compound & space group & system & theory & remark & isotropic ¹⁸⁷Re hyperfine coupling a [MHz] & axial ¹⁸⁷Re hyperfine coupling b (A∥ = a + 2b) [MHz] \\
\hline
α-quartz O2Si & P3221, trigonal & Re incorporated on the Si sublattice, charge -1, spin 2, about C2 symmetry, nucleus: Re with 4 O at 1.95 to 1.98 Å, part of the defect and with the most spin & DD-PBE0 on HSE06 geometries & transition-metal guests' couplings missed their lab check; the ground state is unsure; the orbital term is left out, and may be large & 846 & -4.92 \\